DFT results

Mg diffusion along the coincident-site Rh(111)/Al2O3(0001) heterointerface (Al-terminated α-Al2O3), coincidence-site match of 3:1 surface cells, θ = 30°, Al2O3 strain -2.2%, -2.2% by PBEsol (remark: the same calculation in r2SCAN missed its lab check; an idealized interface; the cell's two interfaces act on each other across the thin layer) → activation energy for migration of the Mg–vacancy pair on Rh sites along [-101] 1.90 eV, activation energy for migration of the Mg–vacancy pair on Rh sites along [1-21] 1.90 eV, Mg interstitial(cy) migration barrier along [-101] 1.33 eV, Mg interstitial(cy) migration barrier along [1-21] 1.33 eV